InTaO4 in No. 30 was studied in HSE06, where its calculated band gap equals 5.09 eV.